{"formula": "MgZnSe2", "sg": "Cm", "case": "(30-1) surface, ending in MgZnSe2 over MgZnSe2, from the bulk band edges", "xc": "r2SCAN+rVV10", "ionization energy [eV]": 6.28}
{"formula": "BeP4Si2Zn", "sg": "I-4", "case": "aluminum at the silicon position (AlSi), site 2b at 0 0 0.5, in the growth that favours it most", "xc": "r2SCAN with HSE06 band edges", "formation energy with Fermi level in mid gap [eV]": 0.18}
{"formula": "EuAgP", "sg": "P63/mmc", "case": "(0001) surface, ending in half a plane of Eu over AgP", "xc": "r2SCAN", "work function [eV]": 2.43}
{"formula": "CeOI2", "sg": "R3m", "xc": "r2SCAN+rVV10", "calculated layer band gap [eV]": 0.35, "calculated layer least direct gap [eV]": 0.41, "calculated layer band gap with spin-orbit coupling [eV]": 0.00}
{"formula": "Ni2Sc3Si4", "sg": "Pnma", "case": "(101)-oriented surface, Sc-terminated, with Sc and ScSi beneath", "xc": "r2SCAN", "work function [eV]": 2.98}
{"formula": "garnet-type Ca3O12Te2Zn3", "case": "vacant oxygen site (VO), in the growth that favours it most", "xc": "r2SCAN with HSE06 band edges", "remark": "further charges may be stable", "formation energy with Fermi level in mid gap [eV]": 1.46}
{"formula": "Ca2GaZn3", "sg": "Cm", "case": "(20-1)-oriented surface, CaZn-terminated, with Zn beneath and, on the other side, CaGa-terminated, with Zn beneath", "xc": "r2SCAN", "mean surface energy [J/m²]": 0.73, "mean tensile surface stress averaged over directions [N/m]": 0.6}
{"formula": "Fe7W6", "sg": "R-3m", "case": "(10-11)-oriented surface, terminated by half a layer of W, with 2 Fe beneath and, on the other side, terminated by half a layer of W, with W and Fe beneath", "xc": "r2SCAN", "mean surface energy [J/m²]": 3.18, "mean tensile surface stress averaged over directions [N/m]": 2.0}
{"formula": "C15H16AgN3O3S", "sg": "P-1", "case": "(110) surface, ending in 2 H (out of C2H5S) over half a plane of C, C2H3S (out of C2H5S) and C3H", "xc": "r2SCAN+rVV10", "surface energy [J/m2]": 0.12}
{"formula": "Ag2F5", "sg": "P-1", "xc": "r2SCAN", "formation energy [eV/atom]": -1.25}
{"formula": "CrS4Se2Ta2", "sg": "R3m", "case": "(0001)-oriented surface, S-terminated, with Ta, S and Se beneath", "xc": "r2SCAN+rVV10", "mean surface energy [J/m²]": 0.19, "cleavage energy [meV/Å²]": 23.3, "mean tensile surface stress averaged over directions [N/m]": -0.1}
{"formula": "TlH2PO4", "sg": "P21/c", "case": "(100) surface, ending in half a plane of H over O, from the bulk band edges", "xc": "r2SCAN", "ionization energy [eV]": 7.35}
{"formula": "C14 Laves phase ErOs2", "case": "(10-10)-oriented surface, Er2Os-terminated, with 2 Os beneath", "xc": "r2SCAN", "work function [eV]": 3.27}
{"formula": "gallium antimonide", "case": "lithium interstitial migration, q = +1", "xc": "HSE06", "migration barrier (in all three dimensions) [eV]": 0.40}
{"formula": "3R-copper(I) aluminate", "case": "magnesium at the copper position (MgCu), in the growth that favours it most", "xc": "r2SCAN with HSE06 band edges", "formation energy with Fermi level in mid gap [eV]": 3.04}
{"formula": "Al2As2Ga2O9", "sg": "Pbam", "case": "magnesium at the aluminum position (MgAl)", "xc": "r2SCAN with HSE06 band edges", "remark": "further charges may be stable", "transition level above valence band (0/-1) [eV]": 1.18, "transition level below conduction band (0/-1) [eV]": 3.81}